Calculated properties

We ran DFT-r2SCAN on Zn6BeAl10GeO24 (C2) and found that its cell volume per atom is 9.4 Å³/atom.
We ran r²SCAN+rVV10 on InIr3S3Te2 (P212121) and found that its cell volume per atom is 18.6 Å³/atom.
We ran DFT-r2SCAN on La4N2Ni (Cmcm) and found that its cell volume per atom is 22.4 Å³/atom.
When Ba2O6Sr (I4/mmm) is calculated with r²SCAN+rVV10, the cell volume per atom is 15.5 Å³/atom.
We ran DFT-r2SCAN on Cs3In(O2)3 (R32) and found that its cell volume per atom is 22.8 Å³/atom.
We ran DFT-r2SCAN on P2Ru2Th (P3221) and found that its cell volume per atom is 17.8 Å³/atom.
When Cs2MgTe2 (Ibam) is calculated with DFT-r2SCAN, the cell volume per atom is 45.6 Å³/atom.
We ran DFT-r2SCAN on RuTa3 (P4/nmm) and found that its cell volume per atom is 16.8 Å³/atom.
We ran optB86b-vdW on ClGa (Cmcm) and found that its cell volume per atom is 24.4 Å³/atom.
When Cs3NbS3Te (P1) (no spin) is calculated with r²SCAN+rVV10, the cell volume per atom is 38.1 Å³/atom.
When AsCu3Ga2P12Si5Zn (P1) is calculated with DFT-r2SCAN, the cell volume per atom is 18.4 Å³/atom.
We ran DFT-r2SCAN on Be16Cu4GePt3 (R3m) and found that its cell volume per atom is 9.4 Å³/atom.
When Cu2GeHgSe2Te2 (C2) is calculated with r²SCAN+rVV10, the cell volume per atom is 25.4 Å³/atom.
When MnTiO4 (Cmmm) is calculated with DFT-r2SCAN, the cell volume per atom is 9.8 Å³/atom.
When Ba3Pd2 (P63/mmc) is calculated with DFT-r2SCAN, the cell volume per atom is 41.0 Å³/atom.
We ran r²SCAN+rVV10 on BaCa3Co8GaGe7K (I4mm) and found that its cell volume per atom is 19.0 Å³/atom.